Relaxed structures from a DFT study of RuCpEt(CO)2 adsorbed on amorphous SiO2 with 4.1 OH per nm²

They can include metastable forms and reference structures, such as a clean host or a free molecule. Learned potentials proposed many of the starting structures, and made any amorphous part.

A slab (C9H22O62RuSi29), relaxed in r2SCAN+rVV10 with the first 34 atoms held:
123
Lattice="12.0481 0 0 -0.1842 12.0409 0 0 0 32" pbc="T T F"
H 6.495 8.504 5
H 1.397 2.37 5.221
H 5.891 4.253 5.189
H 11.44 11.547 5.236
O 0.269 11.591 5.618
O 0.771 2.226 5.933
O 8.161 3.645 6.092
H 10.633 4.226 6.212
Si 6.606 3.958 6.436
Si 6.571 8.685 6.449
Si 0.771 0.764 6.654
O 7.192 10.182 6.744
H 2.94 4.14 6.884
Si 9.444 3.98 7.027
O 5.941 2.668 7.147
O 7.549 7.546 7.092
O 5.076 8.57 7.086
O 2.237 0.405 7.21
O 6.488 5.182 7.481
O 9.145 0.083 7.704
O 11.695 0.874 7.784
O 9.067 5.368 7.81
O 3.884 10.753 7.875
O 9.703 2.679 7.951
Si 7.654 6.183 7.968
Si 7.948 10.878 8
Si 3.326 0.06 8.346
Si 10.2 1.178 8.301
Si 4.285 9.267 8.312
O 8.806 9.659 8.647
O 2.967 8.441 8.835
O 6.863 11.426 9.101
O 5.329 9.28 9.562
O 2.308 11.819 9.685
Si 3.013 4.294 8.327
O 3.013 5.889 8.46
O 4.472 1.163 8.659
Si 5.365 2.514 8.668
O 4.378 3.742 8.99
O 1.794 3.594 9.139
O 7.32 6.419 9.535
Si 2.849 7.021 9.569
O 6.531 2.624 9.803
O 10.346 1.092 9.903
Si 9.197 9.471 10.215
O 1.399 6.795 10.265
O 10.683 9.993 10.498
O 11.72 3.271 10.554
O 4.131 7.028 10.578
Si 1.288 3.311 10.652
O 8.998 7.958 10.716
Si 7.104 11.488 10.706
O 9.039 3.172 10.795
Si 10.447 2.351 10.927
Si 4.96 8.4 10.911
O 7.956 0.86 11.044
Si 7.6 2.433 11.013
Si 7.656 7.078 10.967
Si 2.01 0.281 11.14
O 8.178 10.359 11.103
O 1.944 1.916 11.199
O 0.337 11.779 11.378
O 6.404 7.989 11.494
O 1.681 4.578 11.624
Si 1.164 6.129 11.729
O 5.862 11.316 11.728
O 3.966 9.258 11.846
Si 11.423 10.571 11.813
O 7.944 6.037 12.163
O 11.707 6.151 12.337
O 2.767 11.628 12.268
O 10.733 1.81 12.416
O 0.22 9.31 12.369
O 7.096 2.764 12.514
O 1.964 7.168 12.706
O 10.356 11.223 12.868
Si 3.368 10.277 12.954
Si 1.171 8.449 13.369
Si 5.949 11.273 13.381
Si 10.282 0.681 13.487
H 8.009 10.389 13.499
H 1.129 2.522 13.689
Si 8.261 6.419 13.725
O 8.733 0.985 13.815
H 2.982 4.488 13.816
Si 11.212 6.59 13.846
O 9.714 7.161 13.754
Si 7.352 1.866 13.871
O 2.281 9.498 13.878
O 7.127 10.258 13.866
O 4.568 10.673 13.941
O 6.212 0.726 13.952
H 7.02 8.266 14.163
C 1.994 2.554 14.332
C 2.96 3.589 14.409
O 7.12 7.329 14.388
O 0.163 7.746 14.427
O 8.405 5.051 14.598
O 11.192 0.759 14.818
O 11.153 5.296 14.826
H 9.309 4.903 14.927
H 7.567 3.694 15.072
O 7.242 2.776 15.178
H 11.959 4.874 15.173
C 2.358 1.542 15.281
C 3.921 3.227 15.407
H 1.819 0.624 15.455
H 10.909 1.331 15.539
H 4.798 3.789 15.682
C 3.552 1.958 15.92
Ru 1.883 3.466 16.411
H 4.076 1.415 16.691
C 0.126 3.113 16.829
C 1.776 5.258 16.9
O 11.069 2.819 17.015
O 1.722 6.367 17.201
H 4.536 3.234 18.305
C 2.365 3.094 18.493
H 2.323 2.008 18.595
H 3.764 4.726 18.825
C 3.719 3.638 18.906
H 1.582 3.51 19.125
H 3.93 3.382 19.951

A slab (C9H22O62RuSi29), relaxed in r2SCAN+rVV10 with the first 34 atoms held:
123
Lattice="12.0481 0 0 -0.1842 12.0409 0 0 0 32" pbc="T T F"
H 6.495 8.504 5
H 1.397 2.37 5.221
H 5.891 4.253 5.189
H 11.44 11.547 5.236
O 0.269 11.591 5.618
O 0.771 2.226 5.933
O 8.161 3.645 6.092
H 10.633 4.226 6.212
Si 6.606 3.958 6.436
Si 6.571 8.685 6.449
Si 0.771 0.764 6.654
O 7.192 10.182 6.744
H 2.94 4.14 6.884
Si 9.444 3.98 7.027
O 5.941 2.668 7.147
O 7.549 7.546 7.092
O 5.076 8.57 7.086
O 2.237 0.405 7.21
O 6.488 5.182 7.481
O 9.145 0.083 7.704
O 11.695 0.874 7.784
O 9.067 5.368 7.81
O 3.884 10.753 7.875
O 9.703 2.679 7.951
Si 7.654 6.183 7.968
Si 7.948 10.878 8
Si 3.326 0.06 8.346
Si 10.2 1.178 8.301
Si 4.285 9.267 8.312
O 8.806 9.659 8.647
O 2.967 8.441 8.835
O 6.863 11.426 9.101
O 5.329 9.28 9.562
O 2.308 11.819 9.685
Si 3.013 4.295 8.327
O 3.013 5.89 8.461
O 4.472 1.163 8.66
Si 5.365 2.514 8.668
O 4.377 3.742 8.99
O 1.793 3.595 9.137
O 7.32 6.419 9.536
Si 2.849 7.021 9.57
O 6.53 2.624 9.804
O 10.345 1.091 9.903
Si 9.196 9.471 10.215
O 1.399 6.797 10.266
O 10.683 9.992 10.499
O 11.72 3.27 10.553
O 4.13 7.028 10.579
Si 1.288 3.311 10.65
O 8.998 7.958 10.716
Si 7.104 11.488 10.706
O 9.039 3.173 10.794
Si 10.447 2.351 10.926
Si 4.96 8.4 10.911
O 7.956 0.861 11.043
Si 7.601 2.434 11.013
Si 7.655 7.078 10.967
Si 2.009 0.282 11.139
O 8.178 10.36 11.103
O 1.945 1.917 11.196
O 0.335 11.782 11.376
O 6.404 7.99 11.494
O 1.68 4.579 11.622
Si 1.163 6.13 11.729
O 5.863 11.317 11.729
O 3.966 9.259 11.846
Si 11.425 10.572 11.812
O 7.943 6.037 12.164
O 11.706 6.152 12.337
O 2.765 11.628 12.268
O 10.732 1.811 12.415
O 0.229 9.313 12.364
O 7.099 2.764 12.515
O 1.963 7.167 12.708
O 10.36 11.222 12.871
Si 3.368 10.278 12.954
Si 1.173 8.45 13.368
Si 5.95 11.274 13.382
Si 10.285 0.681 13.488
H 8.012 10.399 13.516
H 1.116 2.569 13.678
Si 8.259 6.422 13.725
O 8.736 0.981 13.816
H 2.965 4.54 13.802
Si 11.21 6.593 13.847
O 9.712 7.163 13.753
Si 7.356 1.865 13.872
O 2.283 9.497 13.88
O 7.126 10.258 13.868
O 4.568 10.676 13.941
O 6.215 0.727 13.953
H 7.02 8.27 14.162
C 1.988 2.599 14.313
C 2.951 3.636 14.389
O 7.118 7.333 14.387
O 0.16 7.75 14.425
O 8.403 5.056 14.601
O 11.198 0.762 14.817
O 11.151 5.301 14.828
H 9.307 4.908 14.929
H 7.572 3.695 15.07
C 2.365 1.58 15.249
O 7.251 2.776 15.179
H 11.957 4.88 15.178
H 1.831 0.658 15.421
C 3.922 3.27 15.374
H 10.917 1.337 15.537
H 4.8 3.834 15.646
C 3.562 1.995 15.881
Ru 1.892 3.493 16.399
H 4.096 1.448 16.642
C 0.142 3.122 16.834
C 1.775 5.281 16.901
O 11.089 2.817 17.029
O 1.716 6.387 17.212
H 4.571 3.278 18.258
C 2.404 3.118 18.472
H 2.375 2.031 18.571
H 3.792 4.763 18.789
C 3.758 3.674 18.869
H 1.625 3.522 19.118
H 3.984 3.419 19.911
